Computed values

1. wurtzite gallium nitride, vacancy-F pair (V_Ga–F_i), charge +1, spin 3/2, about C3v symmetry, nucleus: Ga with 4 N at 1.93 to 1.94 Å, 1.93 Å from the atom with the most spin, mean of 3 alike: DD-PBE0 on HSE06 geometries (remark: a state with opposed spins is lower; the ground state is unsure) ⁶⁹Ga nuclear quadrupole coupling eQV_zz/h 11.0 MHz, net spin within the atom's Voronoi cell -0.001 electrons
2. monoclinic IGZO [P2/m, #10], Sn-F pair (Sn_Ga–F_i), Ga and Zn ordered in rows, charge +1, spin 1/2, about Cs symmetry, nucleus: Ga with 5 O at 1.90 to 2.01 Å, 2.01 Å from the atom with the most spin: DD-PBE0 on HSE06 geometries (remark: the sign means little, as η is near 1) ⁶⁹Ga nuclear quadrupole coupling eQV_zz/h 9.54 MHz
3. beta-Ga2O3 [C2/m], Zn on Ga's site, charge 0, spin 1/2, on the Ga site with 4 O at a mean 1.84 Å, about Cs symmetry, nucleus: Ga with 6 O at 1.94 to 2.09 Å, 3.71 Å from the atom with the most spin: DFT-HSE06 ⁶⁹Ga nuclear quadrupole coupling eQV_zz/h 13.6 MHz, asymmetry of the EFG tensor 0.77, net spin within the atom's Voronoi cell 0.000 electrons